Simulation summary

crystal, symmetry, theory, result
GdMg3Tl4, P4/mmm, r²SCAN, density ρ 8.81 g cm⁻³; energy relative to the most stable decomposition products 36 meV atom⁻¹; E_coh 2.34 eV/atom; electronic DOS g(EF) 0.45 per eV per atom
BaBi2O4, P21/m, r²SCAN, density ρ 7.66 g cm⁻³; E_coh 4.31 eV/atom